DFT results

When Ge-Se-S-Sb glass (28 at.% Se, 24 at.% S and 7 at.% Sb, balance Ge) is calculated with r²SCAN+rVV10 (remark: a learned potential made the glass), the constant-volume specific heat (harmonic approximation, 500 K) is 0.357 J g⁻¹ K⁻¹ and the constant-volume specific heat (harmonic approximation, 600 K) is 0.360 J g⁻¹ K⁻¹.
When tin silicon gallium oxide glass (Sn0.45Si0.29Ga0.26O1.87) is calculated with r²SCAN+rVV10 (remark: a learned potential made the glass), the constant-volume specific heat (harmonic approximation, 500 K) is 0.558 J g⁻¹ K⁻¹ and the constant-volume specific heat (harmonic approximation, 600 K) is 0.582 J g⁻¹ K⁻¹.
When Si0.491N0.509:H glass (26 at.% H, mass density 2.3 g cm⁻³) is calculated with r²SCAN+rVV10 (remark: a learned potential made the glass), the constant-volume specific heat (harmonic approximation, 500 K) is 1.12 J g⁻¹ K⁻¹ and the constant-volume specific heat (harmonic approximation, 600 K) is 1.21 J g⁻¹ K⁻¹.
We ran r²SCAN+rVV10 on hafnium zirconium yttrium oxide glass (Hf0.61Zr0.32Y0.07O1.965) (remark: a learned potential made the glass) and found that its constant-volume specific heat (harmonic approximation, 500 K) is 0.377 J g⁻¹ K⁻¹ and its constant-volume specific heat (harmonic approximation, 600 K) is 0.389 J g⁻¹ K⁻¹.
When glassy Fe-B-Co (10 at.% B and 5 at.% Co, balance Fe) is calculated with DFT (r2SCAN) (remark: a learned potential made the glass), the constant-volume specific heat (harmonic approximation, 500 K) is 0.465 J g⁻¹ K⁻¹ and the constant-volume specific heat (harmonic approximation, 600 K) is 0.472 J g⁻¹ K⁻¹.
We ran r²SCAN+rVV10 on SiLaON glass (37.3 at.% Si, 2.8 at.% La, 22.2 at.% O and 37.7 at.% N) (remark: a learned potential made the glass) and found that its constant-volume specific heat (harmonic approximation, 500 K) is 0.839 J g⁻¹ K⁻¹ and its constant-volume specific heat (harmonic approximation, 600 K) is 0.897 J g⁻¹ K⁻¹.
We ran r²SCAN+rVV10 on barium zirconium lanthanum oxide glass (Ba0.37Zr0.32La0.31O1.475) (remark: a learned potential made the glass) and found that its constant-volume specific heat (harmonic approximation, 500 K) is 0.393 J g⁻¹ K⁻¹ and its constant-volume specific heat (harmonic approximation, 600 K) is 0.401 J g⁻¹ K⁻¹.
When amorphous Fe64Ta20Si16 is calculated with DFT (r2SCAN) (remark: a learned potential made the glass; some cells are partly ordered), the constant-volume specific heat (harmonic approximation, 100 K) is 0.176 J g⁻¹ K⁻¹, the constant-volume specific heat (harmonic approximation, 150 K) is 0.236 J g⁻¹ K⁻¹, the constant-volume specific heat (harmonic approximation, 200 K) is 0.268 J g⁻¹ K⁻¹, the constant-volume specific heat (harmonic approximation, 250 K) is 0.287 J g⁻¹ K⁻¹, the constant-volume specific heat (harmonic approximation, 300 K) is 0.298 J g⁻¹ K⁻¹ and the constant-volume specific heat (harmonic approximation, 400 K) is 0.309 J g⁻¹ K⁻¹.
When tantalum gallium barium oxide glass (Ta0.67Ga0.19Ba0.14O2.1) is calculated with r²SCAN+rVV10 (remark: a learned potential made the glass), the constant-volume specific heat (harmonic approximation, 500 K) is 0.365 J g⁻¹ K⁻¹ and the constant-volume specific heat (harmonic approximation, 600 K) is 0.378 J g⁻¹ K⁻¹.
When titanium aluminum hafnium oxide glass (Ti0.42Al0.29Hf0.29O1.855) is calculated with r²SCAN+rVV10 (remark: a learned potential made the glass), the constant-volume specific heat (harmonic approximation, 500 K) is 0.566 J g⁻¹ K⁻¹ and the constant-volume specific heat (harmonic approximation, 600 K) is 0.589 J g⁻¹ K⁻¹.
We ran r²SCAN+rVV10 on tantalum titanium oxide glass (Ta0.61Ti0.39O2.305) (remark: a learned potential made the glass) and found that its constant-volume specific heat (harmonic approximation, 500 K) is 0.435 J g⁻¹ K⁻¹ and its constant-volume specific heat (harmonic approximation, 600 K) is 0.452 J g⁻¹ K⁻¹.
When glassy W-B (26 at.% B, balance W) is calculated with DFT (r2SCAN) (remark: a learned potential made the glass), the constant-volume specific heat (harmonic approximation, 500 K) is 0.169 J g⁻¹ K⁻¹ and the constant-volume specific heat (harmonic approximation, 600 K) is 0.172 J g⁻¹ K⁻¹.